Computed values

W2MoN3 (P3m1), -2% biaxial strain in the (0001) plane
functional: r²SCAN+rVV10
N(E) within ~0.4 eV of E<sub>F</sub>: 0.636 states/eV per atom

NbWS2Se2 (Pm)
functional: GFN1-xTB (tight binding)
N(E) within ~0.4 eV of E<sub>F</sub>: 0.546 states/eV per atom

PtSnNb<sub>2</sub>Se<sub>8</sub> (#156)
functional: PBE
N(E) within ~0.4 eV of E<sub>F</sub>: 0.373 states/eV per atom

NbTi<sub>2</sub>W<sub>3</sub>N<sub>6</sub> (#156)
functional: PBE
N(E) within ~0.4 eV of E<sub>F</sub>: 0.409 states/eV per atom

Sn2Si4C5Ge (P3m1), +2% biaxial strain in the (0001) plane, other dimensions held
functional: LDA
N(E) within ~0.4 eV of E<sub>F</sub>: 0.174 states/eV per atom

Ga<sub>4</sub>Al<sub>2</sub>N<sub>3</sub>As<sub>3</sub> (#156), -1% biaxial strain in the (0001) plane
functional: PBEsol
N(E) within ~0.4 eV of E<sub>F</sub>: 0.105 states/eV per atom
strain energy E<sub>s</sub>: 1.910 meV/atom
average in-plane stress (σ<sub>xx</sub> + σ<sub>yy</sub>)/2 (tensile > 0): -1.735 GPa

NaMgPO3 (Cmcm)
functional: PBEsol
remark: doubtful
N(E) within ~0.4 eV of E<sub>F</sub>: 0.604 states/eV per atom

orthorhombic Co<sub>2</sub>P
functional: LDA
remark: doubtful
N(E) within ~0.4 eV of E<sub>F</sub>: 0.907 states/eV per atom

SnGeSe4 (P21/c), -0.8% uniaxial strain along [010]
functional: PW91
remark: doubtful
N(E) within ~0.4 eV of E<sub>F</sub>: 0.214 states/eV per atom

C14 HfAl<sub>2</sub> (#194), +2% biaxial strain in the (0001) plane
functional: r²SCAN
remark: doubtful: the average over energy may be far from the value at the Fermi level itself, and can even change the other way
N(E) within ~0.4 eV of E<sub>F</sub>: 0.348 states/eV per atom

IrCo (#166)
functional: r²SCAN
N(E) within ~0.4 eV of E<sub>F</sub>: 1.130 states/eV per atom
largest on-site spin moment: 1.947 Bohr magnetons

TaSn<sub>3</sub>Se<sub>8</sub> (#10), -1% biaxial strain in the (010) plane
functional: r²SCAN+D3(BJ)
N(E) within ~0.4 eV of E<sub>F</sub>: 0.183 states/eV per atom
strain energy E<sub>s</sub>: 1.418 meV/atom
average in-plane stress (σ<sub>xx</sub> + σ<sub>yy</sub>)/2 (tensile > 0): -0.839 GPa

HgBa2Ca2Cu3O8 (P4/mmm)
functional: LDA
N(E) within ~0.4 eV of E<sub>F</sub>: 0.155 states/eV per atom

Ga<sub>3</sub>Al<sub>3</sub>N<sub>4</sub>P<sub>2</sub> (#8), -3.6% biaxial strain in the (001) plane
functional: rev-vdW-DF2
N(E) within ~0.4 eV of E<sub>F</sub>: 0.050 states/eV per atom

HfWO<sub>4</sub> (#31), at 2 GPa
functional: PBE
N(E) within ~0.4 eV of E<sub>F</sub>: 0.336 states/eV per atom

Cu<sub>2</sub>SSe (#156), -0.75% biaxial strain in the (0001) plane
functional: LDA
N(E) within ~0.4 eV of E<sub>F</sub>: 0.300 states/eV per atom
strain energy E<sub>s</sub>: 1.325 meV/atom
average in-plane stress (σ<sub>xx</sub> + σ<sub>yy</sub>)/2 (tensile > 0): -1.443 GPa